crystal  symmetry  case  functional  remark  electron affinity χ [eV]
CsTlTe(11-20)  P3m1  9.9 Å thick film  DFT-LDA  -  2.35
Cu2HgGeS2Te2  Fmm2  (110) surface, 5.8 Å film  SG4  -  4.90
CdI2  P-3m1  2D sheet, 4 layers thick  TASK  -  3.29
ordered Mg0.4Cd0.6Se0.6Te0.4(11-20)  R3m  8.8 Å thick film  HSE06 hybrid DFT  -  3.69
orthorhombic CuGeO3  -  2D sheet, 2 layers thick  LDA+U  not the ground state  6.27
Li2RaSnSe4  I-42m  (100) surface, 10.7 Å film  DFT (PBEsol)  -  4.05
γ-TaNO(001)  -  12.8 Å thick film  r2SCAN meta-GGA  -  4.22
Ga5P4Sb  Cm  (010) surface, 5.9 Å film  DFT (PBEsol)  -  5.00